zirconium–technetium neutral-atom pair in isolation, lowest state found, E(AB) − E(A) − E(B) by scalar-relativistic Hartree-Fock (remark: not checked against measurements) -> interatomic potential at 1.3 Å 41.08 eV, interatomic potential at 1.4 Å 24.63 eV, interatomic potential at 1.5 Å 14.66 eV, interatomic potential at 1.6 Å 8.916 eV, interatomic potential at 1.8 Å 3.718 eV, interatomic potential at 2 Å 1.584 eV
nitrogen–lutetium neutral-atom pair in isolation, lowest state found, E(AB) − E(A) − E(B) by scalar-relativistic CCSD(T) (remark: not checked against measurements) -> interatomic potential at 0.2 Å 7930.7 eV, interatomic potential at 0.25 Å 4817.7 eV, interatomic potential at 0.35 Å 2104.1 eV, interatomic potential at 0.4 Å 1447.2 eV, interatomic potential at 0.45 Å 1022.1 eV, interatomic potential at 0.5 Å 740.6 eV
an isolated pair of neutral Kr and La atoms, lowest electronic state found, relative to the separate atoms by scalar-relativistic Hartree-Fock (remark: not checked against measurements) -> interatomic potential at 0.8 Å 604.2 eV, interatomic potential at 0.9 Å 390.6 eV, interatomic potential at 1 Å 265.5 eV, interatomic potential at 1.1 Å 186.0 eV, interatomic potential at 1.2 Å 132.2 eV, interatomic potential at 1.3 Å 94.45 eV
neon–rhenium neutral-atom pair in isolation, lowest state found, E(AB) − E(A) − E(B) by scalar-relativistic LDA (remark: not checked against measurements; lacks spin-orbit coupling, which matters here) -> interatomic potential at 0.9 Å 121.9 eV, interatomic potential at 1 Å 77.39 eV, interatomic potential at 1.1 Å 49.53 eV, interatomic potential at 1.2 Å 31.92 eV, interatomic potential at 1.3 Å 20.44 eV, interatomic potential at 1.4 Å 13.10 eV